Calculated properties

With GAM, we obtain for CdHgSeTe (R3m) (+3% biaxial strain in the (0001) plane) a lowest optical phonon at the zone centre (negative if imaginary) of 19.33 cm⁻¹. With hybrid DFT (HSE06), we obtain for TiWV2 (Fm-3m, cubic) (at 3 GPa) a volume of 14.3 Å³/atom. Calculations on Lu2IClBr4 (P1, triclinic) with HSE06+D3(BJ) yield a calculated band gap of 4.48 eV. Calculations on SnCu2BeSe2S2 (C2, monoclinic) with PBEsol+D3(BJ) yield a hole mass (harmonic mean over directions) of 0.223 m_e. With DFT (r2SCAN), we obtain for VMnInCl6 (P312, trigonal) a density of states within about 0.2 eV of the Fermi level of 0.384 states/eV per atom, a spin polarisation near the Fermi level of 97.19 % and a largest spin moment on one atom of 4.508 μB. Calculations on Co2Y2Mg (Immm, orthorhombic) (at 1.5 GPa) with DFT (PBEsol) (remark: without LO-TO splitting) yield a highest zone-center phonon of 287 cm-1. Calculations on NaInSe2 (R-3m) with DFT (PBEsol) yield a lowest optical phonon at the zone centre (negative if imaginary) of 93.43 cm⁻¹, a mean lattice thermal conductivity at 300 K of 1.850 W/(m K), a lattice thermal conductivity across the c axis at 300 K of 2.260 W/(m K), a lattice thermal conductivity along the c axis at 300 K of 1.032 W/(m K) and a mean lattice thermal conductivity at 300 K with a single isotope of each element of 1.859 W/(m K). Calculations on Fe5Hf (F-43m, cubic) (at 5 GPa) with PBEsol+SOC yield a magnetic moment of 1.75 μB/atom.